Simulation summary

A platinum atom occupying a nickel lattice site (Pt(Ni)) in delta-Al3Ni2 (space group P-3m1) (site fraction 1/12) was studied in LDA, where its electronic density of states near the Fermi level (within about 0.4 eV) equals 0.284 states/eV per atom.

Within r2SCAN, N1 Ti4 (space group Cmmm) is found to have an electronic density of states near the Fermi level (within about 0.4 eV) of 0.752 states/eV per atom.

A germanium atom occupying a chromium lattice site (Ge(Cr)) in Cr1 Ir3 (space group Pm-3m) (site fraction 1/8) was studied in r2SCAN, where its electronic density of states near the Fermi level (within about 0.4 eV) equals 0.685 states/eV per atom, its spin polarisation of the electronic states near the Fermi level equals 31.39 % and its largest local spin magnetic moment μ_spin equals 2.505 Bohr magnetons.

Neutral antisite silver on the rhodium sublattice (Ag(Rh)) in Ag1 Rh2 Zn3 (space group P4/mmm) (periodic cell with 24 atoms) was studied in TM, where its electronic density of states near the Fermi level (within about 0.4 eV) equals 0.284 states/eV per atom.

A gold atom occupying a silver lattice site (Au(Ag)) in Ag1 Ca2 Ni3 Sb4 (space group P-4m2) (site fraction 1/4) was studied in LDA, where its electronic density of states near the Fermi level (within about 0.4 eV) equals 0.474 states/eV per atom.

A chlorine atom occupying an oxygen lattice site (Cl(O)) in Ca1 Cu6 O8 (space group Fm-3m) (site fraction 1/32) was studied in HSE06, where its electronic density of states near the Fermi level (within about 0.4 eV) equals 0.312 states/eV per atom.

Within HSE06, Al2 Fe7 (space group P-3m1) is found to have an electronic density of states near the Fermi level (within about 0.4 eV) of 0.316 states/eV per atom, a spin polarisation of the electronic states near the Fermi level of -21.41 % and a largest local spin magnetic moment μ_spin of 2.885 Bohr magnetons.

Within HSE12s, In4 Pd1 Sr1 (space group Cmcm) is found to have an electronic density of states near the Fermi level (within about 0.4 eV) of 0.341 states/eV per atom.

Cd substituting for Al (site 1 of 3) in TiAl2 (space group Cmmm) (1 in 24) was studied in PBEsol, where its electronic density of states near the Fermi level (within about 0.4 eV) equals 0.504 states/eV per atom.

Within HSE06, an iridium atom occupying a rhodium lattice site (Ir(Rh)) in Ni1 Rh2 Sc1 (space group P4/mmm) (site fraction 1/16) is found to have an electronic density of states near the Fermi level (within about 0.4 eV) of 0.701 states/eV per atom.

Within MGGAC, a neutral missing tungsten atom (v(W)) in C1 Hf1 Ru1 W1 (space group P-6m2) (periodic cell with 32 atoms) is found to have an electronic density of states near the Fermi level (within about 0.4 eV) of 0.561 states/eV per atom.

Cl substituting for C in Nb2CN (space group P63/mmc) (1 in 8) was studied in HSE06, where its electronic density of states near the Fermi level (within about 0.4 eV) equals 0.314 states/eV per atom.

A gallium atom occupying an aluminum lattice site (Ga(Al)) in Al1 C1 Nb1 Zr1 (space group P63mc) (site fraction 1/8) was studied in r2SCAN, where its electronic density of states near the Fermi level (within about 0.4 eV) equals 0.335 states/eV per atom.

Au1 Ga4 Pt3 Sr2 (space group C222) was studied in BEEF-vdW, where its electronic density of states near the Fermi level (within about 0.4 eV) equals 0.480 states/eV per atom.

Mo1 W1 Zr3 (space group Cmcm) was studied in PBEsol (remark: doubtful: it relaxed to a cell whose proportions differ from the given one's by over 8%), where its electronic density of states near the Fermi level (within about 0.4 eV) equals 1.421 states/eV per atom and its ΔE_mix vs. I4/mmm Zr3W2 and I4/mmm Zr3Mo2 equals 1.964 meV per atom.

Au1 Bi1 O1 S1 (space group Cmme) was studied in PBEsol, where its electronic density of states near the Fermi level (within about 0.4 eV) equals 0.048 states/eV per atom.